Calculated properties

At the r²SCAN level, an O atom (bonded to 3 In and 1 Zn; 3.41 Å from the defect) at interstitial H (charge -1; as H on metal; nearest metals Zn at 1.6 Å, Zn at 1.9 Å, In at 2.9 Å, Zn at 3.0 Å and Zn at 3.0 Å) in amorphous In-Zn oxide (In:Zn = 1:3) (remark: such values missed their lab check; a learned potential made the glass; usually not the lowest form at this charge) shows a quadrupole coupling C_Q of ¹⁷O of 4.27 MHz and a field-gradient asymmetry η of 0.50.